Simulation summary

| Formula | Symmetry | System | Functional | Result |
|---|---|---|---|---|
| tetragonal Ba₄GeP | P4/mmm, No. 123 | +1.8% shear strain between [110] and [001] | MACE-MPA-0 (machine-learned potential) | energy relative to the unstrained cell 0.245 meV/atom; shear stress 0.108 GPa |
| high-temperature tetragonal NbPO₅ | - | -0.8% biaxial strain in the (100) plane | SevenNet-0+D3(BJ) (machine-learned potential) | energy relative to the unstrained cell 1.180 meV/atom; mean in-plane stress, positive in tension -1.963 GPa |
| SnSi3 | P-4m2 | +3% uniaxial strain along [100] | GFN1-xTB (tight binding) | energy relative to the unstrained cell 5.594 meV/atom; uniaxial stress, positive in tension 2.561 GPa |
| monoclinic Ca₄PCl₅ | C2/m, No. 12 | +2% uniaxial strain along [100], other dimensions held | GGA-PBEsol | energy relative to the unstrained cell 2.114 meV/atom; uniaxial stress, positive in tension 1.216 GPa |
| orthorhombic Zn₃Cd₂S₂Se₃ | Imm2, No. 44 | -1.5% uniaxial strain along [010] | Stillinger-Weber (force field) | energy relative to the unstrained cell 1.489 meV/atom; uniaxial stress, positive in tension -1.331 GPa |
| monoclinic Ga₂Al₃InN₆ | Cm, No. 8 | +1.5% biaxial strain in the (001) plane | GGA-PBEsol | energy relative to the unstrained cell 6.268 meV/atom; mean in-plane stress, positive in tension 5.696 GPa |
| w-BN | - | -4.5% uniaxial strain along [11-20] | GGA-PBEsol | energy relative to the unstrained cell 38.30 meV/atom; uniaxial stress, positive in tension -47.71 GPa |
| rhombohedral BaSeSO₆ | R3, No. 146 | -0.8% biaxial strain in the (0001) plane | PET-OMAD-S+D3(BJ) (machine-learned potential) | energy relative to the unstrained cell 0.023 meV/atom; mean in-plane stress, positive in tension -0.066 GPa |
| zincblende MgTe | - | +2.4% biaxial strain in the (001) plane | r²SCAN | energy relative to the unstrained cell 4.445 meV/atom; mean in-plane stress, positive in tension 0.857 GPa |
| MgS | P42/mnm | -1% biaxial strain in the (110) plane | r²SCAN | energy relative to the unstrained cell 1.522 meV/atom; mean in-plane stress, positive in tension -1.015 GPa |
| delafossite CuGaO2 | R-3m | +1% biaxial strain in the (10-10) plane, other dimensions held | DFT-LDA | energy relative to the unstrained cell 3.409 meV/atom; mean in-plane stress, positive in tension 5.022 GPa |
| orthorhombic InSc₂N₃ | Immm, No. 71 | +0.8% biaxial strain in the (010) plane | GGA-PBEsol | energy relative to the unstrained cell 1.587 meV/atom; mean in-plane stress, positive in tension 2.874 GPa |
| trigonal Ge₂Si₃C₃ | P3m1, No. 156 | +1.5% shear strain between [11-20] and [1-100] | PET-OMAD-S (machine-learned potential) | energy relative to the unstrained cell 0.773 meV/atom; shear stress 1.291 GPa |
| trigonal Cu₂La₆SiGeSe₁₄ | P3, No. 143 | -2.4% uniaxial strain along [1-100] | GGA-PBEsol | energy relative to the unstrained cell 3.547 meV/atom; uniaxial stress, positive in tension -1.930 GPa |
| anti-K2NiF4-type Bi₂Ca₄O | - | +4.5% shear strain between [100] and [001] | r²SCAN+D3(BJ)-ATM | energy relative to the unstrained cell 4.684 meV/atom; shear stress 1.277 GPa |
| B4 MgSe | - | +1.5% biaxial strain in the (11-20) plane | r²SCAN | energy relative to the unstrained cell 2.748 meV/atom; mean in-plane stress, positive in tension 1.131 GPa |
| trigonal HgAcO₆I | P312, No. 149 | +3% biaxial strain in the (10-10) plane | r²SCAN+rVV10 | energy relative to the unstrained cell 9.574 meV/atom; mean in-plane stress, positive in tension 3.253 GPa |
| tetragonal BaSiN₂ | I-42d, No. 122 | +0.8% biaxial strain in the (110) plane | BLYP | energy relative to the unstrained cell 0.856 meV/atom; mean in-plane stress, positive in tension 1.105 GPa |
| tetragonal Li₂K₂SeTe | P4mm, No. 99 | +2.4% uniaxial strain along [110], other dimensions held | r²SCAN+D3(BJ) | energy relative to the unstrained cell 2.369 meV/atom; uniaxial stress, positive in tension 1.158 GPa |
| cubic WVNbTi | F-43m, No. 216 | +0.75% biaxial strain in the (001) plane | PET-OMAD-S (machine-learned potential) | energy relative to the unstrained cell 0.906 meV/atom; mean in-plane stress, positive in tension 1.256 GPa |
| orthorhombic AlBN₂ | Pmn2₁, No. 31 | -0.5% biaxial strain in the (001) plane | GGA-PBEsol | energy relative to the unstrained cell 0.808 meV/atom; mean in-plane stress, positive in tension -3.048 GPa |
| Ga2PSb | R3m | +2.4% uniaxial strain along [0001], other dimensions held | PET-MAD-S 1.6 (machine-learned potential) | energy relative to the unstrained cell 5.491 meV/atom; uniaxial stress, positive in tension 2.939 GPa |
| orthorhombic Sc₂Se₂Te | Immm, No. 71 | +1% biaxial strain in the (100) plane | GGA-PBEsol | energy relative to the unstrained cell 1.477 meV/atom; mean in-plane stress, positive in tension 1.066 GPa |
| orthorhombic NbKO₃ | Amm2, No. 38 | +2.25% shear strain between [001] and [100] | PET-MAD-S 1.6 (machine-learned potential) | energy relative to the unstrained cell 1.226 meV/atom; shear stress 1.572 GPa |